* C-type Y₂O₃, Y-site Si, charge +2, spin 1/2, on the Y site with 6 O at a mean 2.28 Å, about C1 symmetry, nucleus: Si with 4 O at 1.68 to 1.69 Å, part of the defect, 2.97 Å from the atom with the most spin: DFT-HSE06 spin density integrated over the atom's Voronoi cell -0.003 electrons, local p-channel spin population (PAW-sphere projection) -0.001 electrons, d contribution to the site's PAW-sphere spin magnetisation -0.001 electrons
* 4H-SiC, antisite C on the Si sublattice complexed with Si-site Mg, 4H polytype, charge -1, spin 1/2, on the quasi-cubic site of Si and the quasi-cubic site of Si, about C1 symmetry, nucleus: Si with 4 C at 1.86 to 1.93 Å, 1.93 Å from the atom with the most spin, mean of 2 alike: PBEsol on HSE06 geometries spin density integrated over the atom's Voronoi cell 0.009 electrons
* ZrSiO₄ (I4₁/amd), Zr-site La complexed with an interstitial H atom, charge -1, spin 1/2, about C1 symmetry, nucleus: Si with 4 O at 1.59 to 1.68 Å, 3.94 Å from the atom with the most spin: r2SCAN on HSE06 geometries (remark: this charge is never the stable one) spin density integrated over the atom's Voronoi cell 0.001 electrons
* baddeleyite-type HfO₂, O-site N complexed with an interstitial Li atom, charge -1, spin 1/2, on the O site with 4 Hf at a mean 2.20 Å, about C1 symmetry, nucleus: Hf with 7 O at 2.11 to 2.26 Å and 1 Li at 2.80 Å, with the most spin: PBEsol on HSE06 geometries (remark: this charge is never the stable one) spin density integrated over the atom's Voronoi cell 0.189 electrons
* hexagonal La₂O₃ (P-3m1), La-site Co, charge +2, spin 3, about Cs symmetry, nucleus: La with 7 O at 2.32 to 2.77 Å, 3.39 Å from the atom with the most spin: r2SCAN on HSE06 geometries (remark: a lower, rearranged state exists) spin density integrated over the atom's Voronoi cell 0.001 electrons
* c-Si, Ga on a lattice site complexed with an interstitial Mn atom, charge +1, spin 5/2, about C3v symmetry, nucleus: Mn with 1 Ga at 2.47 Å and 9 Si at 2.52 to 2.82 Å, part of the defect and with the most spin: PBEsol on HSE06 geometries spin density integrated over the atom's Voronoi cell 3.446 electrons
* cubic InP (F-43m), antisite P on the In sublattice complexed with antisite P on the In sublattice, charge +1, spin 1/2, about C1 symmetry, nucleus: P with 1 P at 2.23 Å and 3 In at 2.59 to 2.64 Å, 4.1 Å from the atom with the most spin: DD-PBE0 on HSE06 geometries (remark: this charge is never the stable one) spin density integrated over the atom's Voronoi cell 0.072 electrons
* alpha-GaN, Ga-site Al complexed with Ga-site Ca, charge +1, spin 1, about C1 symmetry, nucleus: Ca with 4 N at 2.19 to 2.27 Å, part of the defect, 2.27 Å from the atom with the most spin: r2SCAN on HSE06 geometries spin density integrated over the atom's Voronoi cell 0.069 electrons
* zinc-blende GaAs, As-site Se complexed with the Ga vacancy, charge 0, spin 1, about Cs symmetry, nucleus: Ga with 4 As at 2.46 to 2.48 Å, 4.52 Å from the atom with the most spin, mean of 2 alike: DFT-HSE06 (remark: the ground state is unsure) spin density integrated over the atom's Voronoi cell 0.032 electrons, s-orbital spin population in the atom's PAW sphere 0.003 electrons, local p-channel spin population (PAW-sphere projection) 0.020 electrons, d contribution to the site's PAW-sphere spin magnetisation 0.004 electrons
* monoclinic ZrO2 (P21/c), C on O's site next to Mg on Zr's site, charge 0, spin 1, on the O site with 3 Zr at a mean 2.09 Å, about C1 symmetry, nucleus: Mg with 6 O at 2.00 to 2.34 Å and 1 C at 2.40 Å, part of the defect, 2.4 Å from the atom with the most spin: PBEsol on HSE06 geometries spin density integrated over the atom's Voronoi cell 0.024 electrons
* alpha-quartz SiO2 (P3221), P on Si's site next to Zr on Si's site, charge 0, spin 1/2, about C1 symmetry, nucleus: Si with 4 O at 1.61 to 1.63 Å, 3.02 Å from the atom with the most spin: DD-PBE0 on HSE06 geometries (remark: this charge is never the stable one) spin density integrated over the atom's Voronoi cell 0.011 electrons
* θ-Al₂O₃, O-site N complexed with the Al vacancy, charge -1, spin 1/2, on the Al site with 4 O at a mean 1.77 Å and the O site with 3 Al at a mean 1.79 Å, about C1 symmetry, nucleus: Al with 5 O at 1.82 to 1.97 Å and 1 N at 2.02 Å, part of the defect, 2.02 Å from the atom with the most spin: DD-PBE0 on HSE06 geometries (remark: this charge is never the stable one) spin density integrated over the atom's Voronoi cell 0.000 electrons
* β-Si3N4 (P63/m), C on Si's site next to Ge on Si's site, charge -1, spin 1/2, about C1 symmetry, nucleus: Si with 4 N at 1.73 to 1.75 Å, 2.71 Å from the atom with the most spin: DFT-HSE06 spin density integrated over the atom's Voronoi cell 0.016 electrons, s-orbital spin population in the atom's PAW sphere 0.002 electrons, local p-channel spin population (PAW-sphere projection) 0.005 electrons, d contribution to the site's PAW-sphere spin magnetisation 0.003 electrons
* HfZrO₄ (Pc), Zr-site Al complexed with Hf-site Si, polar orthorhombic phase, Hf and Zr in alternate (001) planes, charge 0, spin 1/2, about C1 symmetry, nucleus: Hf with 7 O at 2.00 to 2.74 Å, 2.74 Å from the atom with the most spin: PBEsol on HSE06 geometries (remark: a lower, rearranged state exists) spin density integrated over the atom's Voronoi cell -0.002 electrons
* cubic GaP, P-site O complexed with Ga-site Si, charge -1, spin 1/2, about C1 symmetry, nucleus: Si with 1 O at 1.60 Å and 3 P at 2.26 to 2.36 Å, part of the defect, 3.74 Å from the atom with the most spin: DD-PBE0 on HSE06 geometries (remark: this charge is never the stable one) spin density integrated over the atom's Voronoi cell 0.006 electrons
* wurtzite AlN (P63mc), Be on Al's site next to Sc on Al's site, charge +1, spin 1, about C1 symmetry, nucleus: Sc with 4 N at 2.02 to 2.14 Å, part of the defect, 3.77 Å from the atom with the most spin: r2SCAN on HSE06 geometries spin density integrated over the atom's Voronoi cell 0.059 electrons
* HfSiO4 (I41/amd), N on O's site next to Si on Hf's site, charge 0, spin 1/2, about Cs symmetry, nucleus: Hf with 7 O at 2.11 to 2.25 Å and 1 N at 2.41 Å, 2.41 Å from the atom with the most spin: r2SCAN on HSE06 geometries spin density integrated over the atom's Voronoi cell -0.011 electrons
* zinc-blende SiGe, Si-site Fe, an ordered alloy, charge -2, spin 2, about Td symmetry, nucleus: Si with 4 Ge at 2.38 to 2.40 Å, 3.94 Å from the atom with the most spin, mean of 12 alike: DFT-HSE06 spin density integrated over the atom's Voronoi cell 0.025 electrons, s-orbital spin population in the atom's PAW sphere 0.002 electrons, local p-channel spin population (PAW-sphere projection) 0.008 electrons, d contribution to the site's PAW-sphere spin magnetisation 0.002 electrons